Computed values

| Formula | Space group | Functional | Shear elastic modulus [GPa] | Young's modulus of elasticity [GPa] |
|---|---|---|---|---|
| chalcopyrite lithium gallium ditelluride | - | r²SCAN | 15 | 37 |
| CdIn₂SiAs₄ | I-42m | r²SCAN+rVV10 | 31 | 80 |